Formula  Space group  Case  measured  Method  Remark  Result
CaPdGeSi2  I4mm  -  -  HSE06 hybrid DFT  -  bulk modulus 94 GPa
MnAl2  P4/mmm  -  -  PET-OMat-S (machine-learned potential)  -  volume 16.0 Å³/atom
MgInAlTe4  I-4, No. 82  -1% uniaxial strain along [100]  -  DFT (PBEsol)  without LO-TO splitting  top optical phonon 322 cm-1
PtPdTe3S  Cm, No. 8  -  -  HSE06+D3(BJ)  -  volume 21.1 Å³/atom
ZrTi3Si4  Cm, No. 8  +2% uniaxial strain along [100], other dimensions held  -  SG4  -  density of states within about 0.2 eV of the Fermi level 0.380 states/eV per atom; energy relative to the unstrained cell 3.825 meV/atom; uniaxial stress, positive in tension 4.260 GPa
MoP (molybdenum phosphide)  P-6m2, No. 187  -  a = 3.23, c = 3.207 Å (WC type, hexagonal), density 7.34 g/cm³ (hexagonal, 298 K)  r2SCAN meta-GGA  -  lattice constant a 3.237 Å; lattice constant c 3.182 Å; density 7.301 g/cm³; mean distance to the nearest neighbour 2.454 Å; mean distance from Mo to its 6 nearest neighbours 2.454 Å
ScMnNiRh  Pmmm, No. 47  -  -  r2SCAN meta-GGA  -  net moment 1.16 μB/atom
HfNb4  R-3m  on the lattice of TiNb4  -  r2SCAN meta-GGA  -  computed band gap 0.00 eV
NiAs-type IrSn  P63/mmc  +0.5% biaxial strain in the (11-20) plane  -  SOGGA  without LO-TO splitting  top optical phonon 181 cm-1
BaYPt2  P4/mmm  on the lattice of CaYPt2  -  r²SCAN+SOC  -  density of states within about 0.2 eV of the Fermi level 0.365 states/eV per atom; mean Fermi velocity 6.599 10⁵ m/s
NbWMoS6  Cm, No. 8  -  -  optB88-vdW  doubtful: it includes the strain energy of another functional's geometry  energy of formation -1.14 eV/atom
GaAl6P4As3  R3m, No. 160  -  -  N12-SX  -  computed smallest direct gap 2.645 eV
Sc2InAlN4  Pm, No. 6  +2% uniaxial strain along [010]  -  DFT (PBEsol)  without LO-TO splitting  top optical phonon 662 cm-1
Bi4Te3S3  Pmn2_1, No. 31  -  -  r²SCAN+D3(BJ)  -  longest distance from Te to its first shell of neighbours 3.359 Å
Li2MoBr6  R-3, No. 148  -  -  r²SCAN+rVV10  -  density of states within about 0.2 eV of the Fermi level 0.444 states/eV per atom; spin polarisation near the Fermi level 100 %; largest spin moment on one atom 1.719 μB
BaMgS2  Cmcm, No. 63  -  -  SevenNet-l3i5 (machine-learned potential)  -  energy of formation -1.74 eV/atom
VMnIrPt  Pmmm, No. 47  -  -  r²SCAN-L  doubtful  volume 14.0 Å³/atom
Cs4H4TeS3  Cm, No. 8  -  -  r2SCAN meta-GGA  -  volume 29.9 Å³/atom
Ca2PdCuN2  Pmmm  -  -  DFT-LDA  doubtful: it includes the strain energy of another functional's geometry  energy of formation -0.76 eV/atom
Cu2SnSb  R3m, No. 160  on the lattice of Au2SnSb  -  r2SCAN meta-GGA  doubtful: a control may not isolate what it is meant to, or may not be quite as described  density of states within about 0.2 eV of the Fermi level 0.427 states/eV per atom; mean Fermi velocity 6.926 10⁵ m/s; Drude plasma energy (mean over directions) 5.098 eV; Drude plasma energy (in the basal plane) 5.763 eV; Drude plasma energy (along c) 3.394 eV; resistivity times mean free path, ρλ (mean over directions) 15.12 10⁻¹⁶ Ω m²
Cu2CdGeSeTe3  Cm, No. 8  -  -  SG4  -  energy of formation -0.15 eV/atom
Nb3Au2  I4/mmm, No. 139  +1.5% uniaxial strain along [100]  -  OFR2  -  computed band gap 0.00 eV
Al4PSb3  P-4m2, No. 115  -  -  r2SCAN meta-GGA  -  density 3.878 g/cm³; mean distance to the nearest neighbour 2.577 Å; lattice constant a 4.245 Å; lattice constant c 11.98 Å; mean distance from the Al site to its 4 nearest neighbours 2.600 Å
GaAlSb2  Pmm2  -  -  r2SCAN meta-GGA  doubtful  mean electronic relative permittivity 12.42; long-wavelength refractive index (mean over directions) 3.524